Task: estimate the ωB97M-V//ωB97X-D3(BJ) result for the gas-phase dissociative electron attachment e⁻ + BMe(NH2)2 → BMe(NH2)⁻ + NH2 (remark: not checked against measurements).
Answer: thermodynamic threshold (T = 0 K) 5.52 eV

Task: estimate the B2GP-PLYP-D3(BJ)//ωB97X-D3(BJ) result for the gas-phase dissociative electron attachment e⁻ + Mo(NtBu)H2 → MoH2⁻ + NtBu (remark: not checked against measurements).
Answer: thermodynamic threshold (T = 0 K) 3.87 eV

Q: What does r2SCAN-D4//ωB97X-D3(BJ) give for the gas-phase dissociative electron attachment e⁻ + Hf(SiMe3)(OMe)3 → Hf(OMe)3⁻ + SiMe3 (remark: not checked against measurements)?
A: The thermodynamic threshold (T = 0 K) is 2.36 eV.

Task: estimate the CCSD(T)//ωB97X-D3(BJ) result for the gas-phase ion-pair formation e⁻ + SiClBr3 → SiClBr2⁺ + Br⁻ + e⁻ (remark: not checked against measurements).
Answer: thermodynamic threshold (T = 0 K) 8.19 eV

Task: estimate the ωB97M-V//ωB97X-D3(BJ) result for the gas-phase ion-pair formation e⁻ + SiCl2(OEt) → SiCl(OEt)⁺ + Cl⁻ + e⁻ (remark: not checked against measurements).
Answer: thermodynamic threshold (T = 0 K) 8.00 eV

Q: What does r2SCAN-D4//ωB97X-D3(BJ) give for the gas-phase dissociative ionization e⁻ + BMe2(OSiH3) → BMe2⁺ + SiH3O + 2 e⁻ (remark: not checked against measurements)?
A: The thermodynamic threshold (T = 0 K) is 12.19 eV.

Task: estimate the ωB97M-V//ωB97X-D3(BJ) result for Br⁻ production by DEA to gas-phase SiBrI2 with SiI2 as the neutral fragment (remark: not checked against measurements).
Answer: thermodynamic threshold (T = 0 K) -1.11 eV

Q: What does ωB97M-V//ωB97X-D3(BJ) give for the gas-phase dissociative ionization e⁻ + ZnCl2(PMe3) → ZnCl(PMe3)⁺ + Cl + 2 e⁻ (remark: not checked against measurements)?
A: The thermodynamic threshold (T = 0 K) is 9.97 eV.

Q: What does B2GP-PLYP-D3(BJ)//ωB97X-D3(BJ) give for the gas-phase dissociative electron attachment e⁻ + SiBr(OMe)2 → SiBr(OMe) + OCH3⁻ (remark: not checked against measurements)?
A: The thermodynamic threshold (T = 0 K) is 1.42 eV.

Q: What does CCSD(T)//ωB97X-D3(BJ) give for the gas-phase dissociative ionization e⁻ + RuO2I → RuOI⁺ + O + 2 e⁻ (remark: not checked against measurements; some of this molecule's thresholds have a large triples correction; a ground state's spin is unsure)?
A: The thermodynamic threshold (T = 0 K) is 14.06 eV.

Task: estimate the r2SCAN-D4//ωB97X-D3(BJ) result for Br⁻ production by DEA to gas-phase RuO2Br2 with RuO2Br as the neutral fragment (remark: not checked against measurements).
Answer: thermodynamic threshold (T = 0 K) -1.19 eV

Q: What does PBE0-D3(BJ)//ωB97X-D3(BJ) give for dissociative ionization of gaseous GaOBr into GaBr + O⁺ + 2 e⁻ by electron impact (remark: not checked against measurements)?
A: The thermodynamic threshold (T = 0 K) is 16.81 eV.

Q: What does B2GP-PLYP-D3(BJ)//ωB97X-D3(BJ) give for the gas-phase dissociative electron attachment e⁻ + InHMeCl → InHMe + Cl⁻ (remark: not checked against measurements)?
A: The thermodynamic threshold (T = 0 K) is 0.73 eV.

Q: What does PBE0-D3(BJ)//ωB97X-D3(BJ) give for the gas-phase dissociative electron attachment e⁻ + ZrF2(NH2) → ZrF(NH2) + F⁻ (remark: not checked against measurements; a ground state's spin is unsure)?
A: The thermodynamic threshold (T = 0 K) is 3.65 eV.

Task: estimate the B2GP-PLYP-D3(BJ)//ωB97X-D3(BJ) result for the gas-phase dissociative electron attachment e⁻ + ZnMe(nBu) → Zn(nBu) + CH3⁻ (remark: not checked against measurements).
Answer: thermodynamic threshold (T = 0 K) 3.08 eV

Task: estimate the CCSD(T)//ωB97X-D3(BJ) result for the gas-phase ion-pair formation e⁻ + AlH3(thf) → AlH2(thf)⁺ + H⁻ + e⁻ (thf: tetrahydrofuran) (remark: not checked against measurements).
Answer: thermodynamic threshold (T = 0 K) 7.99 eV